DFT results

With DFT (r2SCAN), we obtain for SrIrIO₆ in P312 an electron DOS effective mass of 1.3 m₀, a conduction band effective density of states N_c at 300 K of 3.7e+19 per cm³, an E_CB2 − E_CB1 of 2.05 eV, a valence-band hole effective mass of 5.9 m₀, a m_dh* of 10 m₀ and a N_v at 300 K of 8.4e+20 per cm³. With DFT (r2SCAN), we obtain for TlNiNpS₃ (thallium nickel neptunium sulfide) in P2₁/m a max. atomic-sphere spin moment m_s of 3.19 μ_B. Calculations on KSnP in R3m with r2SCAN+rVV10 shifted to the HSE06 gap yield a calculated E_onset − E_g of 0.39 eV, a threshold energy for direct absorption of 10 per micrometer of 2.35 eV, an α at 589 nm (direct transitions only) of 1.6 per μm and an ideal solar cell efficiency η (thickness L = 0.5 μm, direct absorption) of 21.3 %. Calculations on NaZnRhF₆ (sodium zinc rhodium fluoride) in P-31c with hybrid DFT (HSE06) yield a calculated smallest direct band-gap energy E_g,dir of 4.71 eV and a calculated E_gap with SO coupling of 4.63 eV. With DFT (r2SCAN), we obtain for the Ba-Pt-In compound Ba₂Pt₇In₁₂ in P-6 an average Bader volume per Ba atom of 25.8 Å^3, an average Bader volume per Pt atom of 26.1 Å^3 and an average Bader volume per In atom of 19.3 Å^3. Calculations on Pd₅BiAs (palladium bismuth arsenide) in P4/mmm with DFT (r2SCAN) yield an enthalpy of formation of -0.33 eV atom⁻¹. Calculations on Sr3Cu2Ga4 in C2/m with DFT (r2SCAN) yield an average net Bader charge per Sr atom of 1.37 e, an average net Bader charge per Cu atom of -0.65 e and an average net Bader charge per Ga atom of -0.70 e. With DFT (r2SCAN), we obtain for the Zr-Ru-In compound Zr₂RuIn in P2/m an enthalpy of formation of -0.48 eV atom⁻¹. Calculations on CsFeMo₂O₈ (cesium iron molybdenum oxide) in P-3 with r2SCAN+U yield an average Bader volume per Cs atom of 35.5 Å^3, an average Bader volume per Fe atom of 7.4 Å^3, an average Bader volume per Mo atom of 11.5 Å^3 and an average Bader volume per O atom of 17.9 Å^3. Calculations on LaPtGaSi (lanthanum platinum gallium silicide) in Cmcm with DFT (r2SCAN) yield an enthalpy of formation of -1.07 eV atom⁻¹. With r2SCAN+rVV10, we obtain for GST in Cm an average Bader volume per Ge atom of 21.0 Å^3, an average Bader volume per Sb atom of 25.5 Å^3 and an average Bader volume per Te atom of 37.0 Å^3. Calculations on the Hf-Ni-Pd compound Hf₂Ni₂Pd in P4/mbm with DFT (r2SCAN) yield a plasma frequency of 3.58 eV, an rms electron group velocity at E_F of 3.49 ×10⁵ m/s, a ρλ of 14.4 ×10⁻¹⁶ Ω m², a minimum plasma frequency of 3.08 eV, a maximum Drude plasma frequency of 4.42 eV and a product of bulk resistivity and mean free path (ρ_0λ) along the optimal axis of 10.2 ×10⁻¹⁶ Ω m². With r2SCAN+rVV10, we obtain for Mn₂PS₆ in P-31m an electric field gradient V_zz at S of 7.32 ×10²¹ V/m², an asymmetry parameter η of the S EFG tensor of 0.59, an absolute value of the nuclear quadrupole coupling constant of sulfur of 12.3 MHz and a position of the highest-frequency peak in the sulfur NQR spectrum of 6.50 MHz. With DFT (r2SCAN), we obtain for the La-Rh-Pd-Al compound LaRhPdAl₂ in P4/nmm a partial DOS of La 5d states at E_F per eV and La atom of 0.84, a partial DOS of La 4f states at E_F per eV and La atom of 0.070, a partial DOS of Pd 4d states at E_F per eV and Pd atom of 0.19, a partial DOS of Rh 4d states at E_F per eV and Rh atom of 0.20 and a partial DOS of Al 3p states at E_F per eV and Al atom of 0.46. With DFT (r2SCAN), we obtain for the Sc-Ga-Al compound Sc₉GaAl₂ in P4/mmm an absolute value of the nuclear quadrupole coupling constant of aluminum of 0.169 MHz and a position of the highest-frequency peak in the aluminum NQR spectrum of 0.051 MHz. Calculations on ScNb2Co9 in R-3m with DFT (r2SCAN) yield an electric field gradient V_zz at Sc of 2.90 ×10²¹ V/m², an asymmetry parameter η of the Sc EFG tensor of 0.00, an absolute value of the nuclear quadrupole coupling constant of scandium of 15.4 MHz, a position of the highest-frequency peak in the scandium NQR spectrum of 3.30 MHz, an electric field gradient V_zz at Nb of 6.32 ×10²¹ V/m² and an asymmetry parameter η of the Nb EFG tensor of 0.00. With r2SCAN+rVV10, we obtain for aluminum monotelluride in C2/m an in-plane effective electron mass m*_e,∥ of 0.53 m₀, an electron DOS effective mass of 1.6 m₀, a conduction band effective density of states N_c at 300 K of 4.8e+19 per cm³, an E_CB2 − E_CB1 of 0.07 eV, a valence-band hole effective mass of 0.47 m₀ and a hole mass m_h along the layers of 0.49 m₀. With r2SCAN+rVV10, we obtain for the Sr-In-Bi compound Sr₅In₂Bi₆ in Pbam an atomic volume of 35.6 Å3/atom. Calculations on La₈As₃Te₄S in R-3m with r2SCAN+rVV10 yield an absorption cross section per unit volume of a small sphere in water from 400 to 700 nm of 8.7 μm²/μm³ and an absorption cross section per unit volume of a small sphere in water from 700 to 1350 nm of 20 μm²/μm³. With DFT (r2SCAN), we obtain for Cs₃YAc₂O₆ (cesium yttrium actinium oxide) in C2/m a r²SCAN energy gap without spin-orbit interaction of 2.91 eV. Calculations on C10H8Cl3N3OS in P-1 with r2SCAN+rVV10 shifted to the HSE06 gap yield a refractive index for 589 nm light polarised at an angle of 39° to the b-axis of 1.69, a principal index of refraction at λ = 589 nm with vibration direction 24° from c of 2.12 and a 589 nm refractive index along an indicatrix axis inclined at 31° to a of 3.14. Calculations on RbMn₃FeO₈ (rubidium manganese iron oxide) in Cm with r2SCAN+U yield an enthalpy of formation of -1.89 eV atom⁻¹. Calculations on ZnGa2Te4 in P-42m with r2SCAN+rVV10 yield an average net Bader charge per Zn atom of 0.55 e, an average net Bader charge per Ga atom of 0.69 e and an average net Bader charge per Te atom of -0.48 e. Calculations on CsLiPuBr₅ (cesium lithium plutonium bromide) in C2/c with r2SCAN+U yield a saturation magnetic polarisation J_s of 0.19 T.